According to HISS+SOC, Ba4Li3AgAs4 (Imm2) (on the lattice of Ba4Li3AgP4) has a calculated min. direct gap of 1.512 eV.
According to r2SCAN, Cd1 Mg6 O7 (I4/mmm) (on the lattice of Mg6ZnO7) has a calculated min. direct gap of 4.272 eV.
According to MS2, Ga2 In1 N4 Y1 (I-4) (-3.6% biaxial strain in the (001) plane) has a calculated min. direct gap of 1.678 eV.
At the r2SCANh level, Ag1 S1 Se1 Y1 (P3m1) shows a calculated min. direct gap of 2.792 eV.
At the HISS level, Cd1 Cu2 Se1 Sn1 Te3 (Cm) (-1.5% uniaxial strain along [010]) shows a calculated min. direct gap of 1.113 eV, a strain energy of 1.315 meV/atom and a uniaxial stress (+ tensile, − compressive) of -0.973 GPa.
At the CAM-B3LYP level, Se6 Si1 Sn2 (R-3) shows a calculated min. direct gap of 3.797 eV.
According to r2SCAN0+SOC, weberite-type La3TaO7 (Cmcm) (-1% uniaxial strain along [010]) has a calculated min. direct gap of 6.084 eV. Experiment gives unstrained La3TaO7 (orthorhombic weberite, Cmcm) a band gap of 4.6 eV.
At the r2SCAN-L level, Al3 Ba3 Ge2 O14 Sb1 (P321) (on the lattice of Ba3Ga3Ge2SbO14) shows a calculated min. direct gap of 3.805 eV.
According to r2SCAN, In1 Li1 Mg1 O3 (Imm2) has a calculated min. direct gap of 3.588 eV.
At the r2SCAN level, HfZrO4 (HZO) (Cmmm) (at 3 GPa) shows a calculated min. direct gap of 4.192 eV.
At the HSE06+D3 level, CdI2-type platinum(IV) oxide shows a calculated min. direct gap of 3.692 eV.
At the MS-B86bl level, Al2 In1 P3 (P3m1) shows a calculated min. direct gap of 2.283 eV.
According to DD-PBE0, F2 H4 P2 Sn1 (C2/m) (-3% biaxial strain in the (001) plane, other dimensions held) has a calculated min. direct gap of 3.242 eV.
At the PBEsol level, Ge2BiInSe5 (Cm) (remark: doubtful: the gap is so narrow that the bands may be crossed or inverted) shows a calculated min. direct gap of 0.644 eV.
According to r2SCAN, zinc-blende beryllium selenide (F-43m) (+1.2% biaxial strain in the (111) plane) has a calculated min. direct gap of 4.759 eV. As measured, unstrained BeSe (zincblende, F-43m) has a smallest direct gap of 5.5 eV (direct gap at zone centre).
According to r2SCAN+rVV10, 2H-WSe2 (P63/mmc) (at 3 GPa) has a calculated min. direct gap of 1.662 eV. Experimentally, WSe2 (2H, P63/mmc) at ambient pressure has a smallest direct gap of 1.71 eV (77 K, A exciton transition energy, exciton binding not added).